Computed values

GFN1-xTB (tight binding) run on Al4SbAs3 (space group P-43m), -1.5% uniaxial strain along [001] finished: energy relative to the unstrained structure = 0.652 meV per atom, longitudinal stress in uniaxial tension (+) or compression (−) = -0.597 GPa
GGA-PBEsol run on GaBAs2 (space group R3m), +3% biaxial strain in the (0001) plane (remark: doubtful) finished: energy relative to the unstrained structure = 18.52 meV per atom
GGA-PBE run on CaHoPd2 (space group Fm-3m), +3% biaxial strain in the (001) plane, other dimensions held (remark: not the ground state; doubtful: it includes the strain energy of another functional's geometry) finished: energy relative to the unstrained structure = -11.65 meV per atom
GGA-PBEsol run on CdZnS2 (space group P3m1), +3% biaxial strain in the (10-10) plane, other dimensions held (remark: doubtful) finished: energy relative to the unstrained structure = 17.12 meV per atom
GGA-PBEsol run on Ag6GaSn (space group Pmm2), +3% biaxial strain in the (001) plane (remark: doubtful) finished: energy relative to the unstrained structure = 12.36 meV per atom
PET-MAD-S 1.6 (machine-learned potential) run on Ag2Cu2Al (space group R3m), +1.2% uniaxial strain along [0001] finished: energy relative to the unstrained structure = 0.864 meV per atom, longitudinal stress in uniaxial tension (+) or compression (−) = 1.633 GPa
rigid-ion Morse (force field) run on Ge2ZrTiO8 (space group P2), +0.75% biaxial strain in the (001) plane finished: energy relative to the unstrained structure = 1.388 meV per atom, ⟨σ∥⟩ (tension positive) = 2.559 GPa
SevenNet-l3i5+D3(BJ) (machine-learned potential) run on trigonal Te (space group P3121), +1.5% biaxial strain in the (0001) plane, other dimensions held finished: energy relative to the unstrained structure = 1.565 meV per atom, ⟨σ∥⟩ (tension positive) = 0.550 GPa